Crystal  Symmetry  Theory  Bulk elastic modulus [GPa]
Zn2MgNd  #225  DFT (PBE)  57
β-NiZrH  #63  DFT (PBE)  143